* Sr4Hf3SnO12 in P-1: DFT (r2SCAN) electronic permittivity 4.01, ionic permittivity 20.6, refractive index 2.00, birefringence 0.009, reflectance below the gap 0.112, electronic polarisability 32.4 Å³ per formula unit